{"compound": "Sc2HfFe9", "space_group": "R-3m", "system": "neutral Fe-on-Sc antisite, 36-atom cell, from the pure elements", "method": "r²SCAN", "remark": "doubtful: it includes the strain energy of another functional's geometry", "formation energy [eV]": 0.39}
{"compound": "Ti2GaC MAX phase", "space_group": "P63/mmc", "system": "Ge_C center, 1 out of 8", "method": "LDA", "density of states within about 0.4 eV of the Fermi level [states/eV per atom]": 0.440}
{"compound": "MgV2Cl6", "space_group": "C2/m", "method": "HSE06+D3(BJ)", "remark": "not the ground state", "largest spin moment on one atom [μB]": 2.640}
{"compound": "MgLaNi4", "space_group": "F-43m", "system": "Cd substituting for Mg, 1 in 4", "method": "PET-OMat-S (machine-learned potential)", "substitution energy [eV]": 0.29}
{"compound": "(100)-oriented Hf3Se surface", "space_group": "I-4", "system": "10.8-Å-thick slab", "method": "AM05", "work function [eV]": 2.86}
{"compound": "Zr5Ni2", "space_group": "P-1", "system": "neutral Ni_Zr center (site 3 of 3), Zr-rich limit, 28-atom supercell", "method": "SevenNet-l3i5 (machine-learned potential)", "formation energy [eV]": 1.41}
{"compound": "Ge5Si3", "space_group": "Amm2", "system": "neutral V_Ge center (site 1 of 4), Ge-rich limit, 48-atom supercell", "method": "PET-OMAD-S (machine-learned potential)", "formation energy [eV]": 2.72}
{"compound": "Ti3MoSi4", "space_group": "Cmc21", "system": "Ge_Si center (site 3 of 3), 6.25% Ge doping", "method": "LDA", "density of states within about 0.4 eV of the Fermi level [states/eV per atom]": 0.594}